Q: What does HSE06-D3(BJ)//r2SCAN+rVV10 give for the reaction O-H* + HfI4 → O-HfI3* + HI on hydroxylated monoclinic ZrO₂(1̄11) facet bearing 4.5 bridging OH groups per square nanometer (1.33 nm² supercell) (remark: not checked against measurements; other bonds change too)?
A: The reaction energy before product desorption, relative to the separated reactants is -2.87 eV, the ΔE, separated reactants → separated products is -2.14 eV and the energy required to desorb the gaseous product is 0.73 eV.